Calculated properties

- Al₄NbSc [F4̄3m]: DFT (r2SCAN) reflectance (λ = 450 nm) 55 %, reflectance (λ = 550 nm) 58 %, reflectance (λ = 633 nm) 59 %, reflectance (λ = 650 nm) 59 %